DFT results

We ran r2SCAN+rVV10 on BiCa2I (#15) and found that its density ρ is 5.00 g/cc, its E_hull (compound itself excluded from the hull) is 8 meV atom⁻¹ and its energy of cohesion is 3.48 eV per atom.
When rock-salt beryllium monoxide is calculated with DFT-r2SCAN, the density ρ is 3.50 g/cc, the E_hull (compound itself excluded from the hull) is 504 meV atom⁻¹ and the energy of cohesion is 5.79 eV per atom. In experiments on BeO (P63mc), the cohesive energy is 1172 kJ/mol (heats of formation). In experiments on BeO (bromellite, P63mc), the density is 3.017 g/cm³ (single crystal, natural crystals, about 98% BeO).
We ran r2SCAN+rVV10 on BiLiS2 (#166) and found that its density ρ is 5.49 g/cc, its E_hull (compound itself excluded from the hull) is -10 meV atom⁻¹ and its energy of cohesion is 3.44 eV per atom.
When disodium peroxide (#142) is calculated with DFT-r2SCAN, the density ρ is 2.48 g/cc, the E_hull (compound itself excluded from the hull) is 16 meV atom⁻¹ and the energy of cohesion is 3.14 eV per atom. When Na2O2 (hexagonal, P-62m) is measured, the density is 2.6 g/cm³.
We ran r2SCAN+rVV10 on Sn3Nb2C (#164) and found that its density ρ is 7.85 g/cc, its E_hull (compound itself excluded from the hull) is 100 meV atom⁻¹, its energy of cohesion is 5.52 eV per atom and its total density of states (TDOS) at E_F is 0.37 per eV per atom.
We ran r2SCAN+rVV10 on PtCs2Te2 (#12) and found that its density ρ is 6.34 g/cc and its energy of cohesion is 3.50 eV per atom.
When Ag3CsI4 (#12) is calculated with r2SCAN+rVV10, the density ρ is 5.47 g/cc and the energy of cohesion is 2.66 eV per atom.
When AgIrPr2 (#11) is calculated with DFT-r2SCAN, the density ρ is 9.51 g/cc, the E_hull (compound itself excluded from the hull) is -7 meV atom⁻¹ and the total density of states (TDOS) at E_F is 0.70 per eV per atom.
When MgSnF6 (P-31c) is calculated with r2SCAN+rVV10, the density ρ is 4.34 g/cc, the E_hull (compound itself excluded from the hull) is 7 meV atom⁻¹ and the energy of cohesion is 4.50 eV per atom.
We ran r2SCAN+rVV10 on BiAg3Se4 (#12) and found that its density ρ is 7.76 g/cc, its E_hull (compound itself excluded from the hull) is 27 meV atom⁻¹, its energy of cohesion is 3.05 eV per atom and its total density of states (TDOS) at E_F is 0.37 per eV per atom.
We ran DFT-r2SCAN on KNaSr4Ti4Ta2N12 (P4/nmm) and found that its density ρ is 5.23 g/cc, its E_hull (compound itself excluded from the hull) is 43 meV atom⁻¹ and its energy of cohesion is 5.62 eV per atom.
When MgLi2Ge (#216) is calculated with DFT-r2SCAN, the density ρ is 2.81 g/cc, the E_hull (compound itself excluded from the hull) is 21 meV atom⁻¹ and the energy of cohesion is 2.56 eV per atom.
When Y2Mo4O15 (P21/c) is calculated with DFT-r2SCAN, the density ρ is 3.98 g/cc, the E_hull (compound itself excluded from the hull) is -3 meV atom⁻¹ and the energy of cohesion is 6.10 eV per atom.
We ran DFT-r2SCAN on NbBiKRbO6 (#7) and found that its density ρ is 6.14 g/cc, its E_hull (compound itself excluded from the hull) is 55 meV atom⁻¹ and its energy of cohesion is 4.70 eV per atom.
We ran DFT-r2SCAN on TiNi5Pb2 (I4/mmm) and found that its density ρ is 9.50 g/cc, its E_hull (compound itself excluded from the hull) is 101 meV atom⁻¹, its energy of cohesion is 4.33 eV per atom and its total density of states (TDOS) at E_F is 0.66 per eV per atom.
When CuBa2 (#194) is calculated with r2SCAN+rVV10, the density ρ is 4.15 g/cc, the E_hull (compound itself excluded from the hull) is 158 meV atom⁻¹, the energy of cohesion is 2.71 eV per atom and the total density of states (TDOS) at E_F is 0.98 per eV per atom.
We ran DFT-r2SCAN on Co3NiIr2 (C2/m) and found that its density ρ is 14.11 g/cc, its E_hull (compound itself excluded from the hull) is 33 meV atom⁻¹, its energy of cohesion is 5.51 eV per atom and its total density of states (TDOS) at E_F is 0.85 per eV per atom.
When Ta2Hf4Sc2C7 (#12) is calculated with DFT-r2SCAN, the density ρ is 10.61 g/cc, the E_hull (compound itself excluded from the hull) is 66 meV atom⁻¹, the energy of cohesion is 7.72 eV per atom and the total density of states (TDOS) at E_F is 0.27 per eV per atom.
When PdSi9 (I-4m2) is calculated with DFT-r2SCAN, the density ρ is 3.06 g/cc, the E_hull (compound itself excluded from the hull) is 37 meV atom⁻¹, the energy of cohesion is 4.68 eV per atom and the total density of states (TDOS) at E_F is 0.07 per eV per atom.
We ran DFT (LDA) on Sn5Ni2 (#139) and found that its density ρ is 8.24 g/cc, its E_hull (compound itself excluded from the hull) is 12 meV atom⁻¹ and its total density of states (TDOS) at E_F is 0.44 per eV per atom.
We ran DFT-r2SCAN on BiGa2ZnRh4 (#139) and found that its density ρ is 10.29 g/cc, its E_hull (compound itself excluded from the hull) is 69 meV atom⁻¹, its energy of cohesion is 4.42 eV per atom and its total density of states (TDOS) at E_F is 0.33 per eV per atom.
We ran r2SCAN+U on TcCuO4 (#88) and found that its density ρ is 4.62 g/cc and its E_hull (compound itself excluded from the hull) is 45 meV atom⁻¹.
We ran DFT-r2SCAN on PtPdOs3Ru5 (#160) and found that its density ρ is 16.37 g/cc, its E_hull (compound itself excluded from the hull) is 17 meV atom⁻¹, its energy of cohesion is 6.56 eV per atom and its total density of states (TDOS) at E_F is 0.89 per eV per atom.
When VMgSiO4 (#91) is calculated with r2SCAN+U, the density ρ is 4.10 g/cc and the E_hull (compound itself excluded from the hull) is 30 meV atom⁻¹.
When Ni4CaB (#191) is calculated with DFT-PBEsol, the density ρ is 6.57 g/cc and the total density of states (TDOS) at E_F is 0.50 per eV per atom.
We ran DFT-PBEsol on Y3RhSb3 (P3m1) and found that its density ρ is 6.63 g/cc, its E_hull (compound itself excluded from the hull) is 59 meV atom⁻¹ and its total density of states (TDOS) at E_F is 0.36 per eV per atom.
When Hf2Zr4Pb2SnC4 (R3m) is calculated with DFT-r2SCAN, the density ρ is 9.51 g/cc, the E_hull (compound itself excluded from the hull) is 34 meV atom⁻¹, the energy of cohesion is 6.57 eV per atom and the total density of states (TDOS) at E_F is 0.33 per eV per atom.
When Zr7La8SrN16 (#166) is calculated with DFT-r2SCAN, the density ρ is 7.11 g/cc, the energy of cohesion is 6.34 eV per atom and the total density of states (TDOS) at E_F is 0.241 per eV per atom.
We ran DFT-r2SCAN on GaCo3Fe2 (#164) and found that its density ρ is 8.67 g/cc, its energy of cohesion is 4.64 eV per atom and its total density of states (TDOS) at E_F is 0.19 per eV per atom.
We ran r2SCAN+U on FeNi12O13 (#87) and found that its density ρ is 6.70 g/cc and its E_hull (compound itself excluded from the hull) is 15 meV atom⁻¹.
When ordered Ba0.5Sr0.5O (#166) is calculated with r2SCAN+rVV10, the density ρ is 5.64 g/cc, the E_hull (compound itself excluded from the hull) is 22 meV atom⁻¹ and the energy of cohesion is 5.38 eV per atom.
When WNbC (#129) is calculated with DFT-r2SCAN, the density ρ is 12.20 g/cc, the E_hull (compound itself excluded from the hull) is 60 meV atom⁻¹, the energy of cohesion is 7.73 eV per atom and the total density of states (TDOS) at E_F is 0.45 per eV per atom.